With DFT-PBEsol, we obtain for LaYAuGe in No. 38 a ΔEf of -0.85 eV atom⁻¹.